r²SCAN+rVV10 run on Si(100)-(2×1):H (one H per dimer atom), reaction Si-H* + SiH2(NEt2)2 → Si-NEt2* + SiH3(NEt2) (ligand's swap with surface hydrogen), periodic cell with a 1.18 nm² cross section finished: change in zero-point energy upon adsorption, before any reaction = 0.00 eV, vibrational zero-point energy of the separated products relative to the separated reactants = -0.02 eV
r²SCAN+rVV10 run on hydroxylated α-Al2O3(0001), with 15.3 bridging OH per nm², reaction O-H* + SiMe(OMe)3 → O-SiMe(OMe)2* + MeOH (first ligand exchange), 1.37 nm² cell finished: change in zero-point energy upon adsorption, before any reaction = 0.02 eV, vibrational zero-point energy of the separated products relative to the separated reactants = -0.04 eV
r²SCAN+rVV10 run on α-cristobalite SiO2(101) with 4.9 single silanols per nm², etch step (*O)3Zr(OH) + HCl(g) → (*O)3ZrCl + H2O(g) (HCl replacing OH; Zr in place of the reacting Si atom), 1.63 nm² cell finished: ΔE_ZPE of adsorption into the pre-reaction state = 0.04 eV
r²SCAN+rVV10 run on Si0.5Ge0.5(100)-(2×1), with one Cl on each dimer atom, etch step Cl(g) → Cl (on its neighbour Si), with none of the surface's bonds parted (the first reaction of Cl• near the Si-Si back bond of (*GeCl)(*Si)2SiCl), near the site: one Si atom starts bonded to Si at 2.35, Ge at 2.38, Ge at 2.40, Ge at 2.40 Å, 1.22 nm² cell (remark: one random arrangement of the alloy; without the halogen atom's spin-orbit coupling) finished: ZPE correction to E_ads before reaction = 0.01 eV
r²SCAN+rVV10 run on Ge(100)-(2×1), with one F on each dimer atom, etch step (*Ge)2(*GeF)GeF + F2(g) → (*Ge)(*GeF)GeF2 + *GeF (F2 breaking the Ge-Ge back bond), 1.28 nm² cell finished: ΔE_ZPE of adsorption into the pre-reaction state = 0.03 eV, ΔZPE_rxn (separated reactants → product) = 0.05 eV
r²SCAN+rVV10 run on anatase TiO2(001) ALD starting surface with 4.7 terminal hydroxyls (OH) per nm², reaction O-H* + SiH2Cl2 → O-SiH2Cl* + HCl (first ligand exchange), 1.28 nm² slab cell (remark: a more strongly bound state lies off this path) finished: ZPE(adsorbed state before reaction) − ZPE(separated reactants) = 0.02 eV
r²SCAN+rVV10 run on monoclinic HfO2(-111) with hydroxyl coverages of 2.3 OH/nm² (terminal) and 2.3 OH/nm² (bridging), reaction O-H* + Mn(iPr-amd)2 → O-Mn(iPr-amd)* + HiPr-amd (first ligand exchange; iPr-amd = N,N'-diisopropylacetamidinato), 1.31 nm² slab cell finished: ZPE(adsorbed state before reaction) − ZPE(separated reactants) = 0.00 eV, zero-point vibrational contribution to the energy of reaction, from isolated reactants to isolated products = 0.05 eV
r²SCAN+rVV10 run on hydroxylated MgO(111), with 13.1 bridging OH per nm², etch step *Mg + *OH + HF(g) → *Mg-F + H2O(g) (HF turning OH into H2O), 0.91 nm² cell finished: ΔE_ZPE of adsorption into the pre-reaction state = 0.06 eV, vibrational zero-point energy of the separated products relative to that of the separated reactants = 0.02 eV
r²SCAN+rVV10 run on wurtzite ZnO(10-10) with a hydroxylated surface: terminal OH 3.0 nm⁻², bridging OH 3.0 nm⁻², H2O 3.0 nm⁻², reaction O-H* + Si2Cl6 → O-Si(SiCl3)Cl2* + HCl (first ligand exchange; SiCl3 = trichlorosilyl), 1.34 nm² slab cell (remark: that state lies past the path's highest saddle) finished: ZPE(adsorbed state before reaction) − ZPE(separated reactants) = 0.04 eV